| compound | space group | theory | bulk modulus [GPa] |
|---|---|---|---|
| tetragonal BaSrRuO4 | #107 | SevenNet-0 (machine-learned potential) | 99 |